## C_O defect near the interface between amorphous HfO2 and the amorphous InGa3Zn2O8 beneath it, 6.8 Å into the amorphous InGa3Zn2O8 from interface 2
HISS results
remark: one site in one model; one charge is only metastable; the glass itself may hold the carrier; includes a wider rearrangement of the stack; an unsure charge correction; its depth differs with its charge; the same calculation in HSE06 missed its lab check
(+4/+3) charge transition level above the VBM of amorphous InGa3Zn2O8: 3.97 eV